Formula	Symmetry	System	Functional	Remark	Result
Zr2S3Te	P3m1	Sb substituting for S (site 1 of 3), under +3% of biaxial strain in the (0001) plane (on the ordered crystal's own axes), 1 in 12	DFT (LDA)	doubtful: the average over energy may be far from the value at the Fermi level itself, and can even change the other way	average DOS within approximately ±0.4 eV of the Fermi level 0.461 states/eV per atom
B20 RuGe	P213	Sb substituting for Ge, 1 in 16	DFT (PBEsol)	-	a 4.855 angstrom; average distance from the impurity site to the 13 nearest atoms 2.842 angstrom; change in average atomic volume 1.504 %
GeSi3O8	C2/m	N substituting for O (site 1 of 3), 4.17% N	DFT (PBEsol)	-	a 8.509 angstrom; length of lattice vector b 5.479 angstrom; c-axis lattice parameter 4.266 angstrom; average distance from the impurity site to the 3 nearest atoms 1.827 angstrom; change in average atomic volume 0.598 %
tetragonal ordered CdS₀.₅Se₀.₅	P4/mmm	-	DFT (r2SCAN)	-	a 3.947 angstrom; c-axis lattice parameter 5.575 angstrom; ρ 6.420 g/cc; average nearest-neighbor distance ⟨dNN⟩ 2.788 angstrom; mean separation ⟨d⟩ between cadmium and its 6 closest neighbors 2.790 angstrom
In2AlSbAs2	I-4m2	neutral Al-on-Sb antisite, under -3% of biaxial strain in the (001) plane (on the ordered crystal's own axes), 30-atom cell, from the pure elements	DFT (PBEsol)	doubtful: it includes the strain energy of another functional's geometry	E_form 1.24 eV
PbSi2Ge3	P3m1	neutral Ge-on-Pb antisite, 24-atom cell, from the pure elements	AM05	doubtful: it includes the strain energy of another functional's geometry	E_form -0.59 eV
SnZrO4	-	sheet	DFT (PBEsol)	-	computed band gap Eg 2.64 eV
Ga2AlAs3	P1	Mg substituting for Al (site 1 of 2), 1 in 4	DFT (PBEsol)	doubtful	energy of substitution 0.76 eV
zinc-blende TaC	-	-	r2SCAN+rVV10	-	average DOS within approximately ±0.2 eV of the Fermi level 0.319 states/eV per atom; Fermi-surface average of vF 7.612 10⁵ m/s
Sb2S3	-	sheet	PET-MAD-S 1.6 (machine-learned potential)	-	E_f -0.27 eV atom⁻¹
monoclinic In₂SeS₂	Cc	substitutional Cl on the Se site, 25% Cl	DFT (PBEsol)	doubtful: the moment doesn't fit the electron count, so bands are partly filled on this k-mesh	total spin moment per cell 0.778 Bohr magnetons; largest local magnetic moment (spin contribution) 0.160 Bohr magnetons
orthorhombic BaSi (100) surface	Cmcm	4.9 Å film	PET-OMat-S (machine-learned potential)	-	surface energy per unit area 0.49 J/m2